crystal; case; theory; remark; electronic energy of the reactant complex relative to the separated reactants [kJ/mol]; electronic energy of the first transition state relative to the separated reactants (Si-O forms) [kJ/mol]; electronic energy of the first intermediate relative to the separated reactants (adduct) [kJ/mol]; electronic energy of the second transition state relative to the separated reactants (H transfer) [kJ/mol]; electronic energy of the second intermediate relative to the separated reactants (adduct) [kJ/mol]; electronic energy of the third transition state relative to the separated reactants (H transfer) [kJ/mol]
the aqueous cleavage of the Si-O bond of SiF3-OAs(OH)2 (a cluster model of arsenic-doped oxide) by acid hydrolysis with H3O⁺; 3 further explicit waters, etchant at 1 mol/L, associative path; ωB97M-V/SMD//B3LYP-D4; "this method missed its lab check; probably too high, as the hydronium must stay beside the bond"; -33.1; -32.9; -42.3; -17.6; -24.1; -23.7